{"formula": "Fe₄InTi₃", "sg": "P4/mmm, #123", "xc": "SevenNet-l3i5 (machine-learned potential)", "elastic constant C44 [GPa]": 50.81, "Poisson's ratio (Hill average)": 0.363, "longitudinal speed of sound in a polycrystal [km/s]": 6.019, "transverse speed of sound in a polycrystal [km/s]": 2.792, "elastic Debye temperature [K]": 393.4}
{"formula": "Ni₃Zr₂", "sg": "Cmce, #64", "xc": "SevenNet-0 (machine-learned potential)", "lowest optical phonon at the zone centre (negative if imaginary) [cm⁻¹]": -67.71}
{"formula": "Co₆PdSn₄", "sg": "P3m1, #156", "xc": "PET-OMat-S (machine-learned potential)", "shear modulus (Hill average) [GPa]": 29.72, "Young's modulus (Hill average) [GPa]": 81.50, "elastic constant C11 [GPa]": 180.9, "elastic constant C12 [GPa]": 98.89, "elastic constant C13 [GPa]": 86.89, "elastic constant C33 [GPa]": 102.1}
{"formula": "Nb4Co3", "sg": "P6/mmm", "xc": "LDA", "volume [Å³ per atom]": 13.8}